First-principles data

At the r2SCAN level, trigonal RhTaBaO6 in P312, No. 149 shows a lattice constant a of 5.275 Å, a lattice constant c of 5.747 Å, a density of 6.202 g/cm³, a mean distance to the nearest neighbour of 2.045 Å and a shortest distance between two atoms of 1.959 Å. At the r2SCAN level, monoclinic Y3LaO6 in Cm, No. 8 shows a volume of 14.3 Å³ per atom. At the HISS level, the (100) surface of RbLi2F3 in I4/mmm (5.8 Å film) shows an ionization energy of 9.09 eV. At the LDA level, Pd2CoCuIn8 in I4/mmm shows a formation energy of -0.24 eV per atom. At the rVV10 level, Cl replacing Te (next to 6 Sb) in rhombohedral GeSb2Te4 in R3m, No. 160 (1 out of 28) shows a substitution energy of -0.75 eV. At the HSE06 level, Sn replacing Zr (6-fold site) in AlZr3C2 MAX phase (1 out of 18) shows a density of states within about 0.4 eV of the Fermi level of 0.228 states/eV per atom. At the PBEsol level, Bi replacing Sb (site 3 of 3) in tetragonal CuPd3Sr2Sb4 in P-4m2, No. 115 (1 out of 16) shows a density of states within about 0.4 eV of the Fermi level of 0.389 states/eV per atom. According to HSE06, a neutral Sb vacancy (site 1 of 3) in InGa5As3Sb3 in Pmm2 (24-atom cell, from the pure elements) (remark: doubtful: it includes the strain energy of another functional's geometry) has a formation energy of 2.26 eV.